Compound	Space group	System	Functional	Remark	Result
amorphous In-Ga-Zn-O (In:Ga:Zn = 2:3:1)	-	O atom (bonded to 2 In, 1 Ga and 1 Zn; 3.70 Å from the defect) at an O vacancy (charge 0; the missing O was bonded to 1 In, 1 Ga and 1 Zn; nearest metals Ga at 1.4 Å, Zn at 2.0 Å, In at 2.0 Å, In at 3.3 Å and Zn at 3.4 Å)	LAK on r²SCAN geometries	such values missed their lab check; a learned potential made the glass	C_Q (e²qQ/h) of ¹⁷O -3.27 MHz
a-Al2O3 with a surface OH coverage of 7.2 per nm²	-	reaction O-H* + RuCp2 → O-Ru(C5H5)* + CpH (RuCp2 = bis(cyclopentadienyl)ruthenium), at a gas pressure of 10 Pa, in a 1.11 nm² simulation cell	transition-state theory on rev-vdW-DF2//r²SCAN+rVV10	not checked against measurements; one patch of a glass that a learned potential made; the slab has a lower form	Arrhenius activation energy for product desorption into the gas phase at 250 °C 0.85 eV; decadic logarithm of the rate constant for release of the gaseous product from the surface in s⁻¹ at 250 °C 10.3
free-standing (100) film of 7 cation layers cut from body-centred tetragonal (P42/mnm) GaN	-	indices based on a 5.5 × 5.5 × 3.2 Å unit cell, bare surfaces	r²SCAN+rVV10	not checked against measurements	interlayer spacing between cation layers 1 and 2 (numbered from the surface, averaged over both faces) 2.617 angstrom; interlayer spacing between cation layers 2 and 3 (numbered from the surface, averaged over both faces) 2.707 angstrom; interlayer spacing between cation layers 3 and 4 (numbered from the surface, averaged over both faces) 2.724 angstrom
tetragonal (P42/nmc) HfO2 with In on 12.5% of the cation sites and compensating vacancies on 3.12% of the O sites	-	stress-free, one quasi-random Hf28In4O62 cell	r²SCAN+rVV10	this method missed its lab check; the tetragonal cell is distorted, and is tetragonal only on average	total energy difference with respect to the polar Pca2_1 polymorph 9.1 meV per formula unit
adlayer of CoCp on Co/Si-terminated CoSi(100)	-	cell cross-section 1.56 nm^2	RPBE//rev-vdW-DF2	not checked against measurements	average formation energy per adsorbate at a coverage of 0.6 nm⁻², relative to bulk Co and gas-phase CH4 and H2 5.62 eV; average formation energy per adsorbate at a coverage of 1.9 nm⁻², relative to bulk Co and gas-phase CH4 and H2 5.76 eV; average formation energy per adsorbate at a coverage of 2.6 nm⁻², relative to bulk Co and gas-phase CH4 and H2 5.82 eV; average formation energy per adsorbate at a coverage of 3.2 nm⁻², relative to bulk Co and gas-phase CH4 and H2 6.40 eV; average formation energy per adsorbate at a coverage of 3.8 nm⁻², relative to bulk Co and gas-phase CH4 and H2 6.79 eV
the reaction Ru(tmm)* + O* → Ru(CH2C(CH)CH2)* + OH* on Ru(10-15)	-	tmm: trimethylenemethane	r²SCAN+rVV10//rev-vdW-DF2	the same calculation in rev-vdW-DF2 missed its lab check	Ea relative to separately adsorbed reactants 1.84 eV
polar orthorhombic (Pca21) HfO2 with Al on 12.5% of the cation sites and compensating vacancies on 3.12% of the O sites, with the dopants filling adjacent cation planes in turn, normal to the polar phase's b axis	-	stress-free, Hf28Al4O62 cell, uniform polarization reversal with oxygen crossing the cation planes, through Pbcm	GGA-PBEsol	not checked against measurements	ferroelectric switching barrier 178.9 meV per formula unit; energy of the switched state referenced to the as-built state, dopants staying on the same sites 1.6 meV per formula unit; ferroelectric polarization Ps along c, half of the total reversal 2P_s 74.5 μC/cm²
aqueous conversion of [Pb(C2H3O2)(H2O)3]⁺ (square pyramidal, singlet, ligand bound by 2 carboxyl O) to [Pb(C2H3O2)(H2O)5]⁺ (pentagonal pyramidal, singlet, ligand bound by 1 carboxyl O)	-	balanced by liquid water; ligand, in any protonation state: acetate	ωB97M-V/SMD//B3LYP-D4 with 12 explicit outer waters and a learned potential's vibrations	not checked against measurements; unsure by about 10 kJ/mol	Gibbs energy change under standard-state conditions at 25 °C 18.0 kJ mol⁻¹
monoclinic hafnium(IV) oxide	-	vacancy–La defect pair (V_O–La_Hf), charge +2, spin 1/2, on the O site with 3 Hf at a mean 2.08 Å, about C1 symmetry, nucleus: Hf with 7 O at 2.06 to 2.18 Å, 4.34 Å from the atom with the most spin	DD-PBE0 on HSE06 geometries	the isotropic part lacks core polarization	¹⁷⁷Hf isotropic hyperfine parameter a_iso 5.02 MHz; ¹⁷⁷Hf anisotropic hyperfine parameter b (A∥ = a + 2b) 1.25 MHz
butanal adsorbed on amorphous SiO2 with 4.1 OH per nm²	-	associative (non-dissociative) adsorption at 0.69 nm⁻²	rev-vdW-DF2//r²SCAN+rVV10	the same calculation in r2SCAN+rVV10 missed its lab check; one small patch, and a learned potential made the glass; the surface is metastable, as it has a lower form; at best metastable, as a reacted form is lower in r2SCAN+rVV10	E_ads (negative for stable adsorption) -1.14 eV
Re(0001) with 3.8×10¹⁴ cm⁻² Cl adsorbed on the terrace	-	etch step *ReCl4 + *Cl → ReCl5(g) (the Re is an adatom, and takes Cl from the terrace), 1.05 nm^2 surface supercell	rev-vdW-DF2//r²SCAN+rVV10	not checked against measurements; the open-shell product is less sure	reaction energy with the separated products as the final state 5.52 eV; desorption energy of the gaseous reaction product 5.12 eV
gaseous IrBr2⁻	-	triplet, anion of: iridium dibromide	ωB97X-D3(BJ)	-	iridium–bromine distance (centre to ligand) 2.403 angstrom; angle Br-Ir-Br 180 °
Cl in place of one Al atom 5.7 Å below the Al-terminated NiAl(100) surface	-	-	r²SCAN+rVV10 on rescaled rev-vdW-DF2 geometries	the same calculation in rev-vdW-DF2 missed its lab check on pure metals; the clean slab may be magnetic	E_f(Cl_Al) vs. HCl(g) − 0.5 H2(g) and solid Al 5.09 eV
the gas-phase protolysis Ga(CH3)3 + HCOOH → Ga(HCOO)(CH3)2 + CH4	-	-	transition-state theory with Eckart tunneling on ωB97M-V//ωB97X-D3(BJ)	this method missed its lab check on rates; overstated, as the saddle lies below the reactants	log₁₀ of the rate coefficient in cm³ molecule⁻¹ s⁻¹ at 100 °C in the high-pressure limit -11.8; log₁₀ of the rate coefficient in cm³ molecule⁻¹ s⁻¹ at 200 °C in the high-pressure limit -12.4; log₁₀ of the rate coefficient in cm³ molecule⁻¹ s⁻¹ at 300 °C in the high-pressure limit -12.7; log₁₀ of the rate coefficient in cm³ molecule⁻¹ s⁻¹ at 400 °C in the high-pressure limit -12.9
amorphous In-Ga-Zn-O (In:Ga:Zn = 3:2:1)	-	In atom (with a share of the trapped electrons; neighbours O at 2.22, 2.24, 2.26, 2.27, 2.30 and 2.58 Å; nearest metal In at 2.89 Å; 4.71 Å from the defect) at interstitial H (charge -1; as a hydroxyl; nearest metals Zn at 2.3 Å, In at 2.5 Å, Ga at 2.6 Å, In at 2.8 Å and In at 3.4 Å)	HSE06 on r²SCAN geometries	such values missed their lab check, which had only other elements; a learned potential made the glass; it may ionize in a larger cell; metals trap two of the electrons, and in HSE06 such forms are almost never as stable as charge +1	¹¹⁵In nuclear quadrupole coupling constant (C_Q) 189 MHz; ηQ 0.86
OH* on O-precovered Ir(111), 7.8 O nm⁻²	-	cell cross-section 1.03 nm^2	RPBE//rev-vdW-DF2	the same calculation in rev-vdW-DF2 missed its lab check on clean surfaces	formation energy ΔEf with respect to gaseous H2O and H2 1.03 eV; adsorption energy penalty vs. the clean surface (positive = weaker binding) 0.36 eV
MoSi2	I4/mmm	randomly placed interstitial H atoms, 12.2 per 100 lattice sites	GGA-PBEsol	-	density of states at the Fermi level 0.24 states/(eV atom)
gaseous SeEt2	-	name: diethylselenium	CCSD(T)//ωB97X-D3(BJ)	not checked against measurements	IE_ad 8.08 eV
p(2×1)-O/Mo(110) (0.5 ML, threefold hollow)	-	surface Mo atom (bonded to O and 10 Mo, and to C of the adsorbate; 1.1 Å below the adsorbate-free surface's top heavy atom) beside intact adsorbed HfCp2Me2, 0.89 nm⁻² coverage	r²SCAN ΔSCF on r²SCAN+rVV10 geometries	its lab check passed, but had no case like this; at best metastable, as a reacted form is lower	Mo 3d5/2 core-level binding energy relative to EF (calibrated against one experimental peak) 228.13 eV; Mo 3d5/2 BE shift from the substrate signal 0.23 eV; Mo 3d5/2 BE shift from the substrate line (initial-state part only) 0.34 eV; final-state term of ΔEB(Mo 3d5/2) relative to the substrate peak -0.11 eV
anatase titanium(IV) oxide	-	H substitutional on O (H_O)	r²SCAN	-	Bader charge of the H atom in charge state +1 -0.57 e
HCl/SnO2(110) (rutile, 1.6 molecules nm⁻² adsorbed on the clean surface)	-	reaction HCl(g) → HCl(surface, split or whole), 1.29 nm^2 surface supercell	rev-vdW-DF2//r²SCAN+rVV10	not checked against measurements; sensitive to the slab's thickness	average reaction energy from zero to this coverage -2.14 eV; interval-averaged reaction energy (coverage from 0.8/nm² to the current coverage) -2.17 eV
amorphous In-Ga-Zn-O (In:Ga:Zn = 1:1:4)	-	Ga atom (neighbours O at 1.88, 1.91, 1.92 and 2.04 Å; H at 1.74 Å; nearest metal Zn at 2.90 Å; 1.74 Å from the defect) at an O vacancy holding one H (charge +1; as H on metal; the missing O was bonded to 1 In, 1 Ga and 2 Zn; nearest metals Ga at 1.9 Å, Zn at 2.0 Å, In at 2.5 Å, Zn at 2.6 Å and Zn at 3.3 Å)	LAK on r²SCAN geometries	such values missed their lab check; a learned potential made the glass; the sign means little, as η is near 1	⁷¹Ga quadrupolar coupling constant C_Q 25.2 MHz; ηQ 0.92
near-interface C_Si in SiO2/4H-SiC (polar faces)	-	0.8 Å from the SiO2/4H-SiC(0001) Si-face interface (interface 1), on the 4H-SiC side	HSE	one site in one model; this method missed its lab check	Et − Ev (0/-2), 4H-SiC 2.99 eV
gaseous C2H5F	-	name: fluoroethane	r²SCAN-D4//ωB97X-D3(BJ)	this method's mean absolute error is over its lab check's limit	vertical ionization potential 11.78 eV